Simulation summary

We ran r2SCAN+U on alpha-Fe2O3 and found that its bulk modulus K is 215 GPa. Measurements on Fe2O3 (R-3c) find a bulk modulus of 207 GPa (hematite, 298 K, adiabatic, polycrystalline average).
When RbCuCl4 (C2/c) is calculated with r²SCAN, the density ρ is 2.96 g/cm^3, the energy above the convex hull of competing phases is 12 meV atom⁻¹ and the cohesive energy of the solid is 2.79 eV per atom.
We ran r²SCAN on RbPbF3 (P213) and found that its density ρ is 5.19 g/cm^3, its energy above the convex hull of competing phases is 49 meV atom⁻¹ and its cohesive energy of the solid is 3.89 eV per atom.
We ran r2SCAN+rVV10 on Cs3Al2Cr4F21 (Cmcm) and found that its E_f is -3.35 eV per atom.
When KTi2H7 (Amm2) is calculated with r²SCAN, the net spin moment is 0.00 μ_B/atom.
When LuCuCl4 (I41/a) is calculated with HSE, the theoretical band gap is 4.20 eV.
When IrTeO6 (R-3) is calculated with r²SCAN, the net spin moment is 0.00 μ_B/atom.
When CCl2F2 (Fdd2) is calculated with r2SCAN+rVV10, the density ρ is 2.14 g/cm^3, the energy above the convex hull of competing phases is 29 meV atom⁻¹ and the cohesive energy of the solid is 3.57 eV per atom.
We ran r²SCAN on Y3IrI3 (P2_1/m) and found that its net spin moment is 0.00 μ_B/atom.
When RbAlF4 (P4/mbm) is calculated with r²SCAN, the density ρ is 3.81 g/cm^3, the energy above the convex hull of competing phases is -19 meV atom⁻¹ and the cohesive energy of the solid is 4.96 eV per atom.
We ran HSE on Ba2CaTeO6 (Fm-3m) and found that its volume is 14.8 A^3/atom.
When HgTe (C2/c) is calculated with r²SCAN, the theoretical band gap is 0.90 eV. When HgTe (F-43m) is measured, the band gap is 0.0 eV (300 K).
When EuSiSe3 (P-1) is calculated with r2SCAN+rVV10, the E_f is -1.20 eV per atom.
When Mn3Ac2O9 (P-3m1) is calculated with r²SCAN, the theoretical lowest direct bandgap is 0.92 eV.
We ran DD-RSH-CAM with spin-orbit coupling on NaAlTe2 (I-42d) and found that its theoretical Eg^dir − Eg (DD-RSH-CAM) is 0.00 eV.
We ran r2SCAN+rVV10 on MnTe (I4/mmm) and found that its maximum local moment m_max is 4.55 Bohr magnetons, its magnetization is 0.21 T, its abs((N_↑ − N_↓)/(N_↑ + N_↓)) at EF is 22 % and its FM stabilisation energy against the most favourable competing order is -354.6 meV per magnetic atom. Measurements on MnTe (NiAs type, P63/mmc) find an ordered moment of 5 μB (for Mn).